First-principles data

Compound; System; Theory; Remark; Ionic polarization calculated from formal charges [μC/cm²]
anatase TiO2 with 1 La for Ti and 1 V for Ti in 16 formula units; lowest arrangement found, stress-free, space group P1, the ideal anatase cell's axes a ≤ b; DFT-PBEsol; "not checked against measurements; the cell is polar, so this may be a frozen ferroelectric's response; includes local shifts around the defects"; 7.5